1. MgScTiS4 (Imma): BEEF-vdW near-Fermi-level density of states (DOS, window half-width ≈ 0.4 eV) 0.409 states/eV per atom, electron spin polarization in an energy window around EF 82.59 %, max. atomic spin moment ms 0.789 μB
2. BaZn2AlGe(100) surface (I4mm), t_film = 13.3 Å: PBEsol near-Fermi-level density of states (DOS, window half-width ≈ 0.2 eV) 0.382 states/eV per atom